Calculated properties

hydroxylated α-cristobalite SiO2(101) (single silanols, 4.9 OH/nm²), band of the O-H stretch of OH bonded to Si (2 modes per cell) at the reacting site before the step O-H* + SiH2I2 → O-SiH2I* + HI, cell area 1.6 nm² by PBEsol (remark: not checked against measurements; rough, from few k-points) => infrared intensity (per cell, summed over both in-plane directions) 790 km/mol